Computed values

Task: estimate the r²SCAN+U result for CoMnV$_4$O$_{12}$ [C2/m].
Answer: shear modulus 42 GPa and Young's modulus 103 GPa